We ran MACE-MPA-0 (machine-learned potential) on LaY₃Ta₂Nb₂O₁₆ in C2, No. 5 and found that its transverse elastic wave velocity in the polycrystal is 3.011 km/s and its Debye temperature from elastic wave velocities is 425.4 K. We ran PET-OMAD-S (machine-learned potential) on Sn₃Ge₆Se₂S₄Te₃ in Cm, No. 8 and found that its transverse elastic wave velocity in the polycrystal is 1.926 km/s and its Debye temperature from elastic wave velocities is 222.3 K.